Computed values

DFT (LDA) gives orthorhombic Cs₂I₃Tl in #71 (remark: doubtful: it includes the strain energy of another functional's geometry) a formation energy of -1.4 eV/atom. OFR2 predicts that tetragonal Hf₇Ta in #139 (remark: doubtful: it includes the strain energy of another functional's geometry) has a formation energy of 0.2 eV/atom. DFT (LDA) gives hexagonal Co₃Rh in #187 (remark: doubtful: it includes the strain energy of another functional's geometry) a formation energy of 0.1 eV/atom. DFT-r2SCAN gives tetragonal Au₃Hf₅ in #123 a formation energy of -0.4 eV/atom. DFT-PBE gives trigonal Fe₄TaTi in #156 a formation energy of -0.2 eV/atom. SevenNet-l3i5 (machine-learned potential) predicts that monoclinic C₃Ga₃Lu in #9 has a formation energy of 0.2 eV/atom. DFT (LDA) gives Cs2SeCl2Br4 in I4/mmm (remark: doubtful: it includes the strain energy of another functional's geometry) a formation energy of -1.3 eV/atom. WC predicts that orthorhombic Cd₂MgSe₃ in #71 (remark: doubtful: it includes the strain energy of another functional's geometry) has a formation energy of -0.8 eV/atom. rMS-RPBEl gives NiAgAu2In2 in P3m1 a formation energy of -0.1 eV/atom. r2SCAN+rVV10 predicts that rhombohedral Ni₂Se₃ in #166 has a formation energy of -0.3 eV/atom. MACE-MPA-0 (machine-learned potential) gives trigonal CoCu₃Sn₄ in #164 a formation energy of 0.0 eV/atom. PET-OMat-S (machine-learned potential) gives LaPt in P63/mmc a formation energy of -1.1 eV/atom. Experiment gives LaPt (Cmcm) a formation enthalpy of -1.03 eV/atom (298 K, high temperature calorimetry). AM05 gives SbNi8CuSn2 in P3m1 (remark: doubtful: it includes the strain energy of another functional's geometry) a formation energy of -0.2 eV/atom. DFT-HSE06 predicts that tetragonal F₅K₂NaOTi in #107 has a formation energy of -3.2 eV/atom. DFT-PBEsol gives rhombohedral TaTi₃V₆W₂ in #166 (R-3m order with 38% unlike pairs) a formation energy of 0.0 eV/atom. rev-vdW-DF2 gives RuTeCl in C2/m a formation energy of -0.3 eV/atom.